DFT results

Formula & Symmetry & System & Method & Remark & Result \\
\hline
Hg7S3Te4 & Imm2 & - & DFT (PBEsol) & without LO-TO splitting & highest zone-center phonon 257 cm-1 \\
ordered CdBeS1.5Se0.5 & R3m & - & DFT (PBEsol) & - & lowest optical phonon at the zone centre (negative if imaginary) 33.10 cm⁻¹; mean electronic relative permittivity 6.142; long-wavelength refractive index (mean over directions) 2.478; birefringence (extraordinary less ordinary index) 0.096 \\
GaAlNP & P3m1 & uniaxial strain ∥ [0001]: +4.5% & SCAN+rVV10 & - & energy relative to the unstrained cell 25.20 meV/atom; uniaxial stress, positive in tension 11.04 GPa \\
AlNH2 & Cm & - & r²SCAN+D4 & - & theoretical smallest direct gap 4.915 eV \\
Ti2Ru4RhAl3 & P4mm & - & DFT (PBEsol) & without LO-TO splitting & highest zone-center phonon 378 cm-1 \\
GeSbSe3 & R-3 & uniaxial strain ∥ [1-100]: +0.5% & PET-OMat-S+D3(BJ) (machine-learned potential) & without LO-TO splitting & highest zone-center phonon 305 cm-1 \\
SrCaMg4P2As2 & Cm & - & rev-vdW-DF2 & - & formation energy -1.00 eV/atom \\
Cu2Sn2AsBiSb2 & C2 & - & DFT (LDA) & doubtful: it relaxed to a cell whose proportions differ from the given one's by over 8% & lowest optical phonon at the zone centre (negative if imaginary) 46.18 cm⁻¹ \\
ZrPt3S8 (zirconium platinum sulfide) & P-3m1 & - & DD-PBE0 & - & theoretical smallest direct gap 1.394 eV \\
Sr2CdTeO6 & Fm-3m & - & DFT (PBEsol) & - & electron effective mass 0.24 m_e \\
Cd5ZnS5Se & P3m1 & - & DFT (PBEsol) & - & bulk modulus 62 GPa \\
HgIn4As4S & R3m & - & hybrid DFT (HSE06) & - & volume 28.1 Å³/atom \\
Sc3Rh3FeCo2Cd3 & Imm2 & - & DFT (PBEsol) & - & formation energy -0.25 eV/atom \\
TiNiSi4 (titanium nickel silicide) & R-3m & +1.5% axial strain along [11-20] at fixed cross-section & DFT (r2SCAN) & - & density of states within about 0.2 eV of the Fermi level 0.333 states/eV per atom; energy relative to the unstrained cell 2.393 meV/atom; uniaxial stress, positive in tension 3.420 GPa \\
ordered YTiGe0.5Si0.5 & P4mm & - & PET-OMat-S (machine-learned potential) & - & lowest optical phonon at the zone centre (negative if imaginary) 114.0 cm⁻¹ \\
VIr3Al2 & P4/mmm & - & PBEsol+DMFT & - & largest lasting moment of a d shell in the paramagnet 0.338 μB; largest instantaneous moment of a d shell 1.877 μB; mass enhancement of the quasiparticles 1.253 \\
SnGe2C & R3m & pressurized to 6 GPa & vdW-DF-cx & - & density of states within about 0.2 eV of the Fermi level 0.092 states/eV per atom \\
Hf5Mo intermetallic & Cmmm & constrained to the Ta5Mo lattice & PET-MAD-S 1.6 (machine-learned potential) & - & lowest optical phonon at the zone centre (negative if imaginary) 62.12 cm⁻¹ \\
Sc3Pd2Ga3Si (scandium palladium gallium silicide) & P-62m & constrained to the Sc3Pd2Al3Si lattice & DFT (PBEsol) & doubtful & density of states within about 0.2 eV of the Fermi level 0.377 states/eV per atom \\
Ba2Cd3Ag & R-3m & on the lattice of Ba2Mg3Ag & hybrid DFT (HSE06) & - & theoretical band gap 0.00 eV \\
TiRhAl2 intermetallic & P4mm & - & PET-OMat-S (machine-learned potential) & - & elastic constant C44 103.8 GPa; Poisson's ratio (Hill average) 0.311; longitudinal speed of sound in a polycrystal 5.925 km/s; transverse speed of sound in a polycrystal 3.100 km/s; elastic Debye temperature 418.4 K \\
CsCl3 (cesium chloride) & R-3m & - & DFT (r2SCAN) & - & lowest optical phonon at the zone centre (negative if imaginary) 67.68 cm⁻¹; mean electronic relative permittivity 3.152; long-wavelength refractive index (mean over directions) 1.775; birefringence (extraordinary less ordinary index) 0.616 \\
MnPtAg intermetallic & I4mm & - & OFR2 & - & density of states within about 0.2 eV of the Fermi level 0.453 states/eV per atom; mean Fermi velocity 5.191 10⁵ m/s; spin polarisation near the Fermi level -24.78 %; largest spin moment on one atom 3.846 μB \\
CaAgRhH6 & F-43m & +1.5% uniaxial strain along [001], other dimensions held & DFT (PBEsol) & without LO-TO splitting & highest zone-center phonon 1901 cm-1 \\